[OFR2] rock-salt HgTe: near-Fermi-level density of states (DOS, window half-width ≈ 0.4 eV) = 0.534 states/eV per atom
[rev-vdW-DF2] Ti2Nb5Mo [I4/mmm, tetragonal], (100) facet, thickness t = 9.1 Å: workfunction = 4.84 eV
[r2SCAN+rVV10] Ba2HfS2Se2 [I4/mmm, tetragonal], (100) facet, thickness t = 12.3 Å: valence band maximum below the vacuum level = 4.56 eV
[DFT (LDA)] Sr2PdCuAs2 [P-6m2], (11-20) surface, 6.3 Å film: calculated E_g = 0.00 eV
[DFT-PBEsol] Ca6As3O2 [Fmmm], P substituting for As (8-fold site), 1 in 9: energy of substitution = -0.02 eV
[PBEsol+D3(BJ)] Bi2SbSe3 [P-3m1, trigonal], neutral Bi vacancy (VBi) (site 1 of 2), 36-atom supercell, referenced to the pure elements (remark: doubtful: it includes the strain energy of another functional's geometry): defect formation enthalpy ΔH_f = 2.95 eV
[DFT (LDA)] Ag3Al5 [P1, triclinic], neutral Al vacancy (VAl) (site 3 of 5), supercell size: 32 atoms (remark: doubtful): near-Fermi-level density of states (DOS, window half-width ≈ 0.4 eV) = 0.345 states/eV per atom
[BEEF-vdW] Fe5Ni3 [R3m, rhombohedral]: near-Fermi-level density of states (DOS, window half-width ≈ 0.4 eV) = 1.081 states/eV per atom, spin polarization near E_F = -57.30 %, max. atomic spin moment m_s = 2.597 Bohr magnetons
[DFT-HSE06] Y2ZrZn3 [P-3m1, trigonal], (10-10) facet, thickness t = 16.8 Å (remark: doubtful: it includes the strain energy of another functional's geometry): E_surf = 1.35 J/m²
[PET-MAD-S 1.6 (machine-learned potential)] Zr2WMoS8 [Pmm2, orthorhombic], neutral S vacancy (VS) (next to 1 W and 2 Zr), 24-atom supercell, referenced to the pure elements (remark: doubtful: it includes the strain energy of another functional's geometry): defect formation enthalpy ΔH_f = 2.79 eV
[DFT-r2SCAN] Rb2SnTe5 [Fmmm, orthorhombic], As replacing Te (AsTe) (6-fold site), 1/20 substitution: M_tot per cell = 1 Bohr magnetons, max. atomic spin moment m_s = 0.335 Bohr magnetons
[HSEsol] Fe2PtNi [I-4m2], (100) surface, 3.7 Å film: calculated E_g = 0.00 eV
[HSE12s] TaIrSi [Pnma, orthorhombic], (001) facet, thickness t = 14.5 Å: near-Fermi-level density of states (DOS, window half-width ≈ 0.2 eV) = 0.475 states/eV per atom
[DFT-r2SCAN] YWN3 [Ama2, orthorhombic], (100) facet, thickness t = 5.6 Å: CBM depth below vacuum = 2.48 eV
[DFT-r2SCAN] MoN [P6_3/mmc, hexagonal], La replacing Mo (LaMo) (site 1 of 2), 1/16 substitution (remark: doubtful: it includes the strain energy of another functional's geometry): energy of substitution = 0.77 eV
[SOGGA] RbSr2BiO5 [Immm, orthorhombic], S replacing O (SO) (6-fold site), 1/20 substitution (remark: doubtful: it includes the strain energy of another functional's geometry): energy of substitution = 3.71 eV
[SOGGA] Ti3Nb2CN4 [I4mm], neutral Ti-on-Nb antisite (next to 1 C and 5 N), 50-atom cell: near-Fermi-level density of states (DOS, window half-width ≈ 0.4 eV) = 0.404 states/eV per atom
[DFT-HSE06] In3Se4 [C2/m, monoclinic], (010) facet, thickness t = 9.9 Å (remark: doubtful: a missing or small moment may come from starting with too little spin, or none): calculated E_g = 0.00 eV; vs lab value: In3Se4 (phase not stated): optical gap = 0.55 eV (approximate, self-doped n-type)
[DFT-PBEsol] Hg3S2Se [Cm, monoclinic], neutral Se vacancy (VSe), 36-atom supercell, referenced to the pure elements: defect formation enthalpy ΔH_f = 1.63 eV
[DFT-HSE06] Cd2HgZn2Se5 [R3m], (11-20) surface, 6.3 Å film: calculated E_g = 2.23 eV
[MS1] alpha-PbO2 [Pbcn], Fe substituting for Pb, 6.25% Fe (remark: doubtful: the moment doesn't fit the electron count, so bands are partly filled on this k-mesh): calculated E_LUMO − E_HOMO = 0.000 eV
[vdW-DF-cx] BaNiO3 [P6_3mc, hexagonal], Sc replacing Ba (ScBa), 1/6 substitution (remark: doubtful: it includes the strain energy of another functional's geometry): energy of substitution = 1.10 eV
[PBEsol+DMFT] RhPd3 [I4/mmm, tetragonal]: maximum dynamically screened moment of a d shell in the paramagnetic state = 0.480 Bohr magnetons, largest unscreened (instantaneous) d-shell local moment = 1.333 Bohr magnetons
[DFT-PBEsol] Ti5RhSb2 [I4/mcm], (101) surface, 4.6 Å film: near-Fermi-level density of states (DOS, window half-width ≈ 0.2 eV) = 1.419 states/eV per atom